DFT results

Compound & Symmetry & Functional & Result \\
\hline
Sc2 Y1 & R-3m, rhombohedral & r²SCAN & largest on-site spin moment (sphere-integrated) 0.38 μ_B \\
C1 Co2 La2 Sn1 & Immm, orthorhombic & r²SCAN & largest on-site spin moment (sphere-integrated) 0.86 μ_B \\
Mg1 Mo2 O5 & Cmcm, orthorhombic & r²SCAN+U & largest on-site spin moment (sphere-integrated) 1.01 μ_B; relative energy of the lowest-lying non-altermagnetic spin structure (lowest altermagnet taken as zero) -31 meV per magnetic atom \\
H1 Ni2 O6 Te1 & P1, triclinic & r²SCAN+U & largest on-site spin moment (sphere-integrated) 1.67 μ_B \\
Gd6 O12 Se1 & R-3, rhombohedral & r²SCAN & largest on-site spin moment (sphere-integrated) 6.82 μ_B \\
Mo1 O2 Sc1 & C2/c, monoclinic & r²SCAN+U & largest on-site spin moment (sphere-integrated) 2.13 μ_B \\
ScMnCu4Zn2 & P4/mmm & r²SCAN & largest on-site spin moment (sphere-integrated) 3.83 μ_B \\
Co3 O8 Ti1 & P6_3mc, hexagonal & r²SCAN+U & largest on-site spin moment (sphere-integrated) 0.96 μ_B; relative energy of the lowest-lying non-altermagnetic spin structure (lowest altermagnet taken as zero) -1.9 meV per magnetic atom \\
Ce3 K3 S8 Tl1 & R-3m, rhombohedral & r²SCAN+rVV10 & largest on-site spin moment (sphere-integrated) 0.66 μ_B \\
Mn1 Pt12 Y3 & P4/mmm, tetragonal & r²SCAN & largest on-site spin moment (sphere-integrated) 4.18 μ_B \\
Cr5 Ti4 V3 & Amm2, orthorhombic & r²SCAN & largest on-site spin moment (sphere-integrated) 0.98 μ_B; average spin splitting within 1 eV below the valence band maximum 0.026 eV; average spin splitting within 1 eV above the conduction band minimum 0.024 eV \\
Ti5In2Bi & I4/mmm & r²SCAN & largest on-site spin moment (sphere-integrated) 0.74 μ_B; relative energy of the lowest-lying non-altermagnetic spin structure (lowest altermagnet taken as zero) -11 meV per magnetic atom \\